Calculated properties

## orthorhombic OSTa in Cmmm
SevenNet-0 (machine-learned potential) results
bulk modulus B: 193 GPa

## hexagonal close-packed potassium
TPSS results
remark: doubtful: it includes the strain energy of another functional's geometry
ΔE vs. BCC: 2.21 meV atom⁻¹

## trigonal Al2As2GaP in P3m1
GGA-PBE results
a-axis lattice constant: 4.003 Å
cell parameter along the c axis: 9.802 Å
crystal density: 3.717 g/cm^3
average nearest-neighbor distance ⟨d_NN⟩: 2.434 Å

## hcp copper in P6_3/mmc
GFN1-xTB (tight binding) results
bulk modulus B: 73 GPa
experiment: Cu (fcc, Fm-3m): bulk modulus = 140 GPa

## rhombohedral HgMgS2 in R3m, -1.6% [11-20] uniaxial strain
DFT-LDA results
volume: 23.2 A^3/atom

## hexagonal Fe3S3Tl in P6_3/m
GGA-PBE results
net magnetic moment μ: 0.86 Bohr magnetons per atom

## monoclinic Al3GaIn2P6 in Cm
PW91 results
remark: doubtful: it includes the strain energy of another functional's geometry
heat of formation: -0.46 eV atom⁻¹

## orthorhombic Al2GeSiY2 in Amm2
GGA-PBEsol results
electronic density of states near the Fermi level (within about 0.2 eV): 0.277 states/eV per atom